hexagonal Fe6MnGe6 [P6/mmm], (10-11) surface, slab thickness = 7.5 Å
functional: r2SCAN meta-GGA
density of electronic states g(E) within roughly 0.2 eV on either side of the Fermi level: 0.445 states/eV per atom
degree of spin polarisation around EF: -34.85 %
maximum site-projected spin moment: 3.950 μ_B